Calculated properties

According to r²SCAN+rVV10, the reaction Ru(CO)3(tmm·H)* + H2 → RuH(CO)3(tmm·H)* + H* (with that H on an atom that held the fragment) on a-SiO2 (4.1 OH/nm²) after the reaction O-H* + Ru(tmm)(CO)3 → O-Ru(CO)3(tmm·H)* (1.45 nm² cell) (remark: one patch of a glass that a learned potential made; the slab has a lower form) has an atoms-in-molecules (AIM) charge of the reacting O atom at the transition state of -1.53 e and an atoms-in-molecules (AIM) charge of the reacting Ru atom at the transition state of 0.99 e.